Calculated properties

[r2SCAN+U+rVV10] CrTiNbO₆ (P4₂nm): density = 5.00 g/cm³, energy above competing phases = 6 meV/atom
[r2SCAN+rVV10] ScTaN2 (P63/mmc): density = 9.89 g/cm³, energy above competing phases = -83 meV/atom, cohesive energy = 7.46 eV/atom, states at Fermi level = 0.01 per eV per atom
[GGA-PBEsol] Hf₂TaC₂ (C2/c): density = 13.34 g/cm³, energy above competing phases = 60 meV/atom, states at Fermi level = 0.35 per eV per atom
[r²SCAN] La₂Si₃O₉ (P6₃/m): density = 4.15 g/cm³, energy above competing phases = 43 meV/atom, cohesive energy = 6.73 eV/atom
[r²SCAN] SrGe(BO₃)₂ (R-3): density = 4.25 g/cm³, energy above competing phases = 6 meV/atom, cohesive energy = 6.07 eV/atom
[r2SCAN+rVV10] Hg₃BeSe₄ (I-42m): density = 7.59 g/cm³, energy above competing phases = 38 meV/atom, cohesive energy = 2.50 eV/atom
[r²SCAN] AgS₂ (Pa-3): density = 4.80 g/cm³, energy above competing phases = -18 meV/atom, cohesive energy = 3.01 eV/atom, states at Fermi level = 0.44 per eV per atom
[r2SCAN+rVV10] Rb₂AgTaS₄ (Fddd): density = 4.21 g/cm³, energy above competing phases = -10 meV/atom, cohesive energy = 4.39 eV/atom